First-principles data

an optimally tuned hybrid with spin-orbit coupling predicts that monoclinic Sr<sub>2</sub>B<sub>2</sub>O<sub>5</sub> (space group P2<sub>1</sub>/c) has a calculated band-gap energy of 7.89 eV.

DFT (r2SCAN) gives AuCu3-type YTl<sub>3</sub> (space group Pm-3m) a heat of formation of -0.30 eV per atom.

DFT (r2SCAN) gives hexagonal gadolinium nickel boride (Gd<sub>3</sub>Ni<sub>7</sub>B<sub>2</sub>) (space group P6<sub>3</sub>/mmc) a modulus of rigidity of 70 GPa and a Young's modulus of 180 GPa.

DFT (r2SCAN) predicts that rhombohedral uranium hafnium tantalum carbide (UHfTa<sub>2</sub>C<sub>4</sub>) (space group R3m) has a modulus of rigidity of 174 GPa and a Young's modulus of 423 GPa.